Calculated properties

- trigonal TiSn2S3Se3 [P3m1, trigonal]: PET-OMAD-S+D3(BJ) (machine-learned potential) (remark: without LO-TO splitting) top optical phonon 338 cm-1
- rhombohedral Li4SrAs2 [R-3m, rhombohedral]: MACE-MPA-0 (machine-learned potential) (remark: without LO-TO splitting) top optical phonon 386 cm-1
- monoclinic YPb2SbO6 [C2/m, monoclinic], +4.5% shear deformation between [001] and [010]: r²SCAN (remark: without LO-TO splitting) top optical phonon 743 cm-1
- trigonal ordered GaTe0.75Se0.25 [P3m1, trigonal], +1.5% shear deformation between [0001] and [11-20]: rVV10 (remark: without LO-TO splitting) top optical phonon 270 cm-1
- trigonal NaGeSb [P3m1, trigonal]: BEEF-vdW (remark: without LO-TO splitting) top optical phonon 213 cm-1
- monoclinic Ba2Zn3CdO6 [C2, monoclinic]: PBEsol (remark: without LO-TO splitting) top optical phonon 585 cm-1
- CsGaS2-mC16 [C2/c]: r²SCAN (remark: without LO-TO splitting) top optical phonon 390 cm-1
- hexagonal TiBiS2 [P-6m2, hexagonal]: LDA (remark: without LO-TO splitting) top optical phonon 428 cm-1
- trigonal CsCdSbCl6 [P312, trigonal]: r2SCAN+D3(BJ)-ATM (remark: without LO-TO splitting) top optical phonon 251 cm-1
- monoclinic Li2AcAlSe3S [Cm, monoclinic]: r²SCAN (remark: without LO-TO splitting) top optical phonon 432 cm-1
- monoclinic Ba2Cu2Cd2S5 [C2/m, monoclinic], uniaxially strained by -2% along [001]: r²SCAN (remark: without LO-TO splitting) top optical phonon 306 cm-1
- cubic lithium zinc nitride (LiZnN) [F-43m, cubic], uniaxially strained by -1% along [111]: PBEsol (remark: without LO-TO splitting) top optical phonon 495 cm-1
- cubic PtSTe [F-43m, cubic]: PBEsol (remark: without LO-TO splitting) top optical phonon 320 cm-1
- FeAl3 [P42/mnm], on the lattice of FeIn3: PBEsol (remark: without LO-TO splitting) top optical phonon 288 cm-1
- MgPb2SnSe4 [C2/m]: PET-OMat-S (machine-learned potential) (remark: without LO-TO splitting) top optical phonon 185 cm-1
- tetragonal BeCdZn2S4 [I-42m, tetragonal]: B3LYP+SOC (remark: without LO-TO splitting) top optical phonon 486 cm-1
- orthorhombic BaLaPd6Au4 [Immm, orthorhombic]: MACE-MPA-0 (machine-learned potential) (remark: without LO-TO splitting) top optical phonon 194 cm-1
- MgCdS2 [R3m]: r²SCAN (remark: without LO-TO splitting) top optical phonon 340 cm-1
- tetragonal vanadium digermanide (VGe2) [I4/mmm, tetragonal]: PET-OMat-S (machine-learned potential) (remark: without LO-TO splitting) top optical phonon 223 cm-1
- orthorhombic ScTi2N3 [Immm, orthorhombic]: PBEsol (remark: without LO-TO splitting) top optical phonon 616 cm-1
- tetragonal ReNi8 [I4/mmm, tetragonal]: PBEsol (remark: without LO-TO splitting) top optical phonon 301 cm-1
- Y2AsN [P4/mmm]: HSE06 (remark: without LO-TO splitting) top optical phonon 288 cm-1
- rhombohedral aluminum monotelluride (AlTe) [R3m, rhombohedral]: r2SCAN+D3(BJ) (remark: without LO-TO splitting) top optical phonon 441 cm-1
- Sr2HfO4 [Pbam], -1.5% biaxial strain in the (001) plane: PBEsol (remark: without LO-TO splitting) top optical phonon 645 cm-1
- AuCoSe2 [P63/mmc]: r²SCAN (remark: without LO-TO splitting) top optical phonon 322 cm-1
- tetragonal Ba3Lu2O7 [I4/mmm, tetragonal], (110) in-plane biaxial strain of +2%, no out-of-plane cell relaxation: r²SCAN (remark: without LO-TO splitting) top optical phonon 506 cm-1
- tetragonal SrLaTi2O6 [I-42m, tetragonal]: MACE-MPA-0 (machine-learned potential) (remark: without LO-TO splitting) top optical phonon 636 cm-1
- trigonal HfCr2SiC4 [P3m1, trigonal]: r²SCAN (remark: without LO-TO splitting) top optical phonon 724 cm-1
- hexagonal TaRhCo [P6_3/mmc, hexagonal], (0001) in-plane biaxial strain of +3%, no out-of-plane cell relaxation: MACE-MPA-0 (machine-learned potential) (remark: without LO-TO splitting) top optical phonon 211 cm-1
- CuSi2P3 [Imm2]: PBEsol (remark: without LO-TO splitting) top optical phonon 516 cm-1
- rhombohedral germanium diselenide (GeSe2) [R-3m, rhombohedral]: rVV10 (remark: without LO-TO splitting) top optical phonon 244 cm-1
- orthorhombic La2Br4ICl [Amm2, orthorhombic]: r2SCAN+D4 (remark: without LO-TO splitting) top optical phonon 211 cm-1